Li on free-standing pristine 1L h-BN under +4% biaxial strain (tensile) by rev-vdW-DF2 on r²SCAN+rVV10 geometries (remark: the same calculation in r2SCAN+rVV10 missed its lab check) → binding energy (at its deepest site, against the free atom, positive if bound) 0.18 eV, energy relative to the free atom (at the transition state for passing through) 5.05 eV
gaseous TiCp(OH), name: (cyclopentadienyl)(hydroxo)titanium by ωB97X-D3(BJ) → Hirshfeld charge on the Ti atom 0.35 e, Hirshfeld charge on the cyclopentadienyl ligand -0.09 e, Hirshfeld charge on the hydroxo ligand -0.26 e, Hirshfeld spin population on the Ti atom 1.82, Hirshfeld spin population on the cyclopentadienyl ligand 0.16, Hirshfeld spin population on the hydroxo ligand 0.03
reaction Sc(CH3NCH2)(N(CH3)2)2* → Sc(N(CH3)2)2* + CH3NCH2* on Al/Sc-terminated Al3Sc(111) by harmonic transition-state theory on RPBE//rev-vdW-DF2 → log10 of the forward rate constant in s⁻¹ (200 °C) 10.4, log10 of the forward rate constant in s⁻¹ (300 °C) 10.9, log10 of the forward rate constant in s⁻¹ (400 °C) 11.2, log10 of the backward rate constant in s⁻¹ (300 °C, per site at unit coverages) 10.1
pair of neutral Hf and Ir atoms in vacuum, lowest state found, positive when the dipole vector (− to +) points toward Ir by scalar-relativistic r²SCAN → dipole moment (0.45 Å apart) -1.51 D, dipole moment (0.5 Å apart) -1.82 D, dipole moment (0.6 Å apart) -2.04 D, dipole moment (0.7 Å apart) -5.28 D, dipole moment (0.8 Å apart) -4.09 D, dipole moment (0.9 Å apart) -3.71 D
regular Hf-O bond near the interface of HfO2/nitrided SiO2 on Si(001), 1.1 Å into the amorphous SiO2 from interface 2, the first interface of SiO2 with HfO2, total charge 0, reaction: Hf-O + H2O → Hf-OH + H-O by RPBE (remark: one path at one site in one model; the end is hardly a minimum; no saddle lies above both ends; not checked against measurements) → reverse barrier 0.00 eV
IGZO (space group R3m), Al replacing In (Al_In), ordered model, q = 0, defect density 1e20 cm⁻³, orientational average by HSE06 (partly with r²SCAN force constants) + T-matrix and Boltzmann transport (remark: the same calculation in r2SCAN missed its lab check; the real, disordered material conducts heat much less well) → lattice thermal conductivity at 200 K 39.6 W/(m K), lattice thermal conductivity at 400 K 16.8 W/(m K), lattice thermal conductivity at 600 K 10.6 W/(m K)
the aqueous oxidation of the Si-Si bond of Si(SiH3)F2-SiH3 (a cluster model of silicon) by HO2⁻, 3 further explicit waters, etchant at 1 mol/L, multistep oxidation by PBE0-D3(BJ)/SMD//B3LYP-D4 (remark: this method missed its lab check) → Gibbs energy of the reactant complex relative to the separated reactants (25 °C) 27.8 kJ/mol, Gibbs energy of the first intermediate relative to the separated reactants (adduct, 25 °C) 13.2 kJ/mol, Gibbs energy of the second transition state relative to the separated reactants (Si-O forms and Si-O breaks, 25 °C) 15.8 kJ/mol, Gibbs energy of the second intermediate relative to the separated reactants (with the bond whole, 25 °C) 11.5 kJ/mol, Gibbs energy of the third transition state relative to the separated reactants (Si-O forms and Si-O breaks, 25 °C) 24.4 kJ/mol, Gibbs energy of the third intermediate relative to the separated reactants (adduct, 25 °C) -40.9 kJ/mol
bare Ru(0001) surface, ordered monolayer of the phosphonic acid C6H7O3P (R-PO(OH)2 → RPO3* + H2, R = phenyl), coverage 3.97 molecules nm⁻², 2 per surface cell by rev-vdW-DF2 → mean number of bonds to the surface 3 per molecule, mean bond length from the molecule's O to the surface's Ru 2.04 Å
MeSH adsorbed on W(110), with half a layer of O in threefold hollows (2×1), molecular adsorption, coverage 0.88 nm⁻² by RPBE (remark: at best metastable, as a reacted form is lower in r2SCAN+rVV10) → shortest bond from adsorbate S to surface W 2.49 Å
gas-phase reaction ZnH(OMe) → Zn(OMe) + H by a collision-limit estimate on PBE0-D3(BJ) (remark: not checked against measurements) → log10 of an upper bound on the high-pressure rate constant in s⁻¹ (200 °C) -19.1, log10 of an upper bound on the high-pressure rate constant in s⁻¹ (300 °C) -12.8, log10 of an upper bound on the high-pressure rate constant in s⁻¹ (400 °C) -8.4
Ti(N(CH3)2)2Cl2* + AlH3* → Ti(N(CH3)2)2Cl* + AlH3Cl* on the Al-terminated γ-TiAl(110) surface by harmonic transition-state theory on r²SCAN+rVV10//rev-vdW-DF2 (remark: the same calculation in rev-vdW-DF2 missed its lab check on barriers; the slab's lower magnetic state isn't used; further bonds break past the saddle) → log10 of the forward rate constant in s⁻¹ (200 °C, per site at unit coverages) 2.5, log10 of the forward rate constant in s⁻¹ (300 °C, per site at unit coverages) 4.3, log10 of the forward rate constant in s⁻¹ (400 °C, per site at unit coverages) 5.6
gas-phase reaction Zr(NEt2)4 → Zr(NHEt)(NEt2)3 + C2H4 by r²SCAN-D4//PBE0-D3(BJ) (remark: not checked against measurements) → activation enthalpy at 298 K (one step) 249.3 kJ/mol
aqueous reaction HOOCCOOH + In(OH)2(OGa(OH)2(H2O))(H2O) → In(OH)2(OC(O)(C(O)(OH)))(H2O) + Ga(OH)3(H2O), purely implicit solvation in pure water, undissociated molecules at 1 M by ωB97M-V/C-PCM//B3LYP-D4 (remark: checked against only a few measurements) → Gibbs energy of reaction at 25 °C 2.2 kJ/mol
Al on In's site with added H near the interface of amorphous Al2O3 on bixbyite In2O3(001), 6.6 Å into the bixbyite In2O3 from interface 1 by HSE06 hybrid DFT (remark: one site in one model; its depth differs with its charge; this method missed its lab check) → isotropic O-17 hyperfine coupling of the atom with the most spin (charge state +2) -61.0 MHz
the aqueous cleavage of the Si-O bond of SiF2-O in the ring SiF2O(SiH2O)4 (a cluster model of SiO2) by H3PO4, 3 further explicit waters, etchant at 1 mol/L, associative path by ωB97M-V/SMD//B3LYP-D4 (remark: this method missed its lab check) → Gibbs energy of the reactant complex relative to the separated reactants (25 °C) 21.9 kJ/mol, Gibbs energy of the first transition state relative to the separated reactants (Si-O forms, 25 °C) 25.3 kJ/mol, Gibbs energy of the first intermediate relative to the separated reactants (adduct, 25 °C) 20.0 kJ/mol, Gibbs energy of the second intermediate relative to the separated reactants (adduct, 25 °C) 44.1 kJ/mol, Gibbs energy of the third transition state relative to the separated reactants (Si-O breaks, 25 °C) 49.5 kJ/mol, Gibbs energy of the product complex relative to the separated reactants (25 °C) 46.3 kJ/mol
a single Cu adatom on Cu(100) with a quarter monolayer of O by transition-state theory on PBEsol with r²SCAN+rVV10's prefactor (remark: not checked against measurements; the added element's arrangement is assumed) → rate per path of hopping in the easiest direction (25 °C) 0.23 s⁻¹, rate per path of hopping in the easiest direction (100 °C) 100 s⁻¹, rate per path of hopping in the easiest direction (250 °C) 110000 s⁻¹, rate per path of hopping in the easiest direction (400 °C) 5.4e+06 s⁻¹